Computed values

polar orthorhombic (Pca21) ZrO2 with La on 6.25% of the cation sites and compensating vacancies on 1.56% of the O sites ((111) film at +1% biaxial strain, one quasi-random Zr30La2O63 cell) was studied in HSE06 on r²SCAN+rVV10 geometries (remark: not checked against measurements), where its calculated electronic band gap (counting any defect levels) equals 4.9 eV.
Within HISS, F occupying the oxygen site in amorphous 3:1:1 In-Ga-Zn oxide (O site with Ga–O = 1.83 Å and In–O = 2.07, 2.20 Å before defect formation, E<sub>F</sub> = E<sub>CBM</sub>, chemical potentials from ½F<sub>2</sub> and ½O<sub>2</sub>) (remark: a learned potential made the glass; not checked against measurements; one site in one model) is found to have an energy of formation for charge state +1 of -0.78 eV.
the gas-phase reaction Ir(EtCp)(chd) → Ir(cyclo[C(CH2)CHCHCHCH])(chd) + CH3 (chd: 1,3-cyclohexadiene) was studied in RPBE//PBE0-D3(BJ) (remark: not checked against measurements), where its enthalpy of reaction at 298 K equals 278.2 kJ/mol.
Within PBE0-D3(BJ)/SMD//B3LYP-D4, the aqueous cleavage of the Si-Si bond of Si(NH2)3-SiH3 (a cluster model of silicon-rich nitride) by HF (explicit solvation by 3 further H2O, 1 mol dm⁻³ etchant, by an associative mechanism) (remark: this method missed its lab check; probably overstates the barrier, as another protonated group would leave first) is found to have a ΔG‡(25 °C, largest rise from reactants or any earlier minimum, incl. off-path) of 68.8 kJ/mol and a log10 of the per-bond transition state theory rate in s⁻¹ at 25 °C in 1 M etchant of 0.7.